Computed values

FrClO4 (space group P42/nmc) by HSE06 → theoretical smallest valence-to-conduction band separation at the same k-point 7.30 eV, theoretical energy gap including spin-orbit interaction 7.29 eV, theoretical smallest direct gap including spin–orbit coupling (SOC) 7.31 eV
Ba5Ga2As6 (space group Pbam) by HSE06 → theoretical smallest valence-to-conduction band separation at the same k-point 0.35 eV, theoretical energy gap including spin-orbit interaction 0.32 eV, theoretical smallest direct gap including spin–orbit coupling (SOC) 0.33 eV
MnZr(BO3)2 (space group R-3) by GW (G0W0 from r2SCAN) → theoretical smallest valence-to-conduction band separation at the same k-point 5.37 eV, theoretical energy gap including spin-orbit interaction 5.36 eV, QP weight at the VBM 0.75, Z factor at the conduction band edge 0.79
CaAlF5 (space group P21/c) by HSE06 → theoretical smallest valence-to-conduction band separation at the same k-point 9.64 eV, theoretical energy gap including spin-orbit interaction 9.64 eV